Within HSE06 on r2SCAN geometries, an O atom (bonded to 3 In and 1 Zn at 2.00 to 2.37 Å) in amorphous multicomponent oxide with In, Ga and Zn cations in a mole ratio of 2:2:1 (defect-free, quenched sample 7) (remark: such values missed their lab check; a learned potential made the glass) is found to have a ¹⁷O quadrupole coupling constant (C_Q) of -1.49 MHz.

An O atom (bonded to 3 In and 1 Ga at 1.95 to 2.21 Å) in amorphous multicomponent oxide with In, Ga and Zn cations in a mole ratio of 4:2:3 (defect-free, quenched sample 5) was studied in r2SCAN with semicore states (remark: such values missed their lab check; a learned potential made the glass), where its ¹⁷O quadrupole coupling constant (C_Q) equals -2.40 MHz.

Within HSE06 on r2SCAN geometries, an O atom (bonded to 2 In, 1 Ga and 1 Zn; 3.82 Å from the defect) at an O vacancy holding one H (charge +1; as H on metal; the missing O was bonded to 1 In and 2 Ga; nearest metals Ga at 1.8 Å, In at 2.2 Å, Ga at 2.9 Å, Ga at 3.4 Å and Ga at 3.6 Å) in amorphous In-Ga-Zn oxide (In:Ga:Zn = 2:3:1) (remark: such values missed their lab check; a learned potential made the glass; includes a lasting rearrangement of the glass) is found to have a ¹⁷O quadrupole coupling constant (C_Q) of 1.80 MHz.

Within r²SCAN, an O atom (bonded to 3 In and 1 Zn; 3.27 Å from the defect) at an O vacancy holding two H (charge 0; as two H on metals; the missing O was bonded to 2 In and 1 Ga; nearest metals Ga at 1.8 Å, In at 2.3 Å, In at 2.4 Å, Ga at 3.2 Å and Ga at 3.4 Å) in amorphous InGaZnO4 of low density (5.24 g/cm³) (remark: such values missed their lab check; a learned potential made the glass; the sign means little, as η is near 1) is found to have a ¹⁷O quadrupole coupling constant (C_Q) of -2.36 MHz and an EFG tensor asymmetry of 0.93.

Within r²SCAN, an O atom (bonded to 2 In and 2 Ga at 1.94 to 2.42 Å) in amorphous In-Ga oxide (In:Ga = 1:1) (defect-free, quenched sample 1) (remark: such values missed their lab check; a learned potential made the glass) is found to have a ¹⁷O quadrupole coupling constant (C_Q) of 2.99 MHz and an EFG tensor asymmetry of 0.83.

An O atom (bonded to 1 In and 2 Ga; 3.95 Å from the defect) at interstitial H (charge +1; as a hydroxyl; nearest metals Ga at 2.4 Å, Zn at 2.4 Å, Ga at 2.6 Å, In at 2.9 Å and Ga at 3.1 Å) in amorphous multicomponent oxide with In, Ga and Zn cations in a mole ratio of 1:3:6 was studied in LAK on r2SCAN geometries (remark: such values missed their lab check; a learned potential made the glass), where its ¹⁷O quadrupole coupling constant (C_Q) equals 4.26 MHz.

An O atom (bonded to 3 In and 1 Zn; 3.74 Å from the defect) at interstitial H (charge +1; as a hydroxyl; nearest metals In at 2.5 Å, In at 2.7 Å, Zn at 2.8 Å, In at 2.9 Å and In at 3.0 Å) in amorphous multicomponent oxide with In, Ga and Zn cations in a mole ratio of 5:1:3 was studied in r²SCAN (remark: such values missed their lab check; a learned potential made the glass), where its ¹⁷O quadrupole coupling constant (C_Q) equals -1.86 MHz and its EFG tensor asymmetry equals 0.42.

An O atom (bonded to 1 Ga and 3 Zn; 3.19 Å from the defect) at interstitial H (charge -1; as a hydroxyl; nearest metals Zn at 2.4 Å, Zn at 2.5 Å, Zn at 2.6 Å, In at 2.8 Å and Zn at 3.1 Å) in amorphous multicomponent oxide with In, Ga and Zn cations in a mole ratio of 1:1:2 was studied in HSE06 on r2SCAN geometries (remark: such values missed their lab check; a learned potential made the glass; it may ionize in a larger cell; metals trap two of the electrons, and in HSE06 such forms are almost never as stable as charge +1), where its ¹⁷O quadrupole coupling constant (C_Q) equals 4.03 MHz.

Within r2SCAN with semicore states, an O atom (bonded to 2 In and 1 Ga at 1.90 to 2.16 Å) in amorphous multicomponent oxide with In, Ga and Zn cations in a mole ratio of 5:1:6 (defect-free, quenched sample 4) (remark: such values missed their lab check; a learned potential made the glass) is found to have a ¹⁷O quadrupole coupling constant (C_Q) of 3.98 MHz.

An O atom (neighbours Zn at 1.97 Å (which has 4 O), In at 2.06 Å (4 O), In at 2.08 Å (5 O); 2.55 Å from the defect) at interstitial H (charge -1; as H on metal; nearest metals Ga at 1.5 Å, Zn at 2.5 Å, In at 2.5 Å, Ga at 3.0 Å and Zn at 3.4 Å) in amorphous multicomponent oxide with In, Ga and Zn cations in a mole ratio of 1:3:2 was studied in LAK on r2SCAN geometries (remark: such values missed their lab check; a learned potential made the glass; usually not the lowest form at this charge), where its ¹⁷O quadrupole coupling constant (C_Q) equals 4.78 MHz and its EFG tensor asymmetry equals 0.19.

An O atom (bonded to 3 In and 1 Ga; 2.76 Å from the defect) at interstitial H (charge +1; as a hydroxyl; nearest metals Zn at 2.3 Å, In at 2.6 Å, In at 2.7 Å, In at 2.9 Å and In at 2.9 Å) in amorphous multicomponent oxide with In, Ga and Zn cations in a mole ratio of 2:1:1 was studied in HSE06 on r2SCAN geometries (remark: such values missed their lab check; a learned potential made the glass), where its ¹⁷O quadrupole coupling constant (C_Q) equals -2.45 MHz.

Within r2SCAN with semicore states, an O atom (bonded to 2 In, 1 Ga and 1 Zn at 1.80 to 2.28 Å) in amorphous multicomponent oxide with In, Ga and Zn cations in a mole ratio of 3:1:2 (defect-free, quenched sample 6) (remark: such values missed their lab check; a learned potential made the glass) is found to have a ¹⁷O quadrupole coupling constant (C_Q) of -2.03 MHz.

An O atom (bonded to 3 In and 1 Zn; 2.46 Å from the defect) at an O vacancy (charge +2; the missing O was bonded to 2 In, 1 Ga and 1 Zn; nearest metals Ga at 2.1 Å, Zn at 2.4 Å, In at 2.4 Å, In at 2.6 Å and Ga at 3.2 Å) in amorphous In-Ga-Zn oxide (In:Ga:Zn = 2:1:2) was studied in LAK on r2SCAN geometries (remark: such values missed their lab check; a learned potential made the glass), where its ¹⁷O quadrupole coupling constant (C_Q) equals 3.03 MHz.

Within r²SCAN, an O atom (bonded to 3 In; 1.68 Å from the defect) at interstitial H (charge -1; as a hydroxyl; nearest metals In at 2.6 Å, In at 2.6 Å, In at 2.8 Å, In at 2.9 Å and In at 3.0 Å) in In2O3 with an amorphous structure (remark: such values missed their lab check; a learned potential made the glass; it may ionize in a larger cell; metals trap two of the electrons, and in HSE06 such forms are almost never as stable as charge +1; includes a lasting rearrangement of the glass) is found to have a ¹⁷O quadrupole coupling constant (C_Q) of 4.92 MHz and an EFG tensor asymmetry of 0.69.

An O atom (bonded to 3 Ga; 2.93 Å from the defect) at interstitial H (charge -1; as a hydroxyl; nearest metals Ga at 2.6 Å, Ga at 2.6 Å, Ga at 2.8 Å, Ga at 2.9 Å and Ga at 3.1 Å) in Ga2O3 with an amorphous structure was studied in HSE06 on r2SCAN geometries (remark: such values missed their lab check; a learned potential made the glass; metals trap two of the electrons, and in HSE06 such forms are almost never as stable as charge +1; includes a lasting rearrangement of the glass), where its ¹⁷O quadrupole coupling constant (C_Q) equals 6.17 MHz.